DFT results

Formula; Case; Theory; Shortest bond from adsorbate N to surface Ru [Å]; N-H bond length within the adsorbate [Å]; N-N bond length within the adsorbate [Å]
NH₂NH(ads) on CH₃-precovered Ru(0001) with a CH₃ areal density of 5.9 × 10^14 cm⁻²; 1.02 nm² cell; rev-vdW-DF2; 2.13; 1.03; 1.45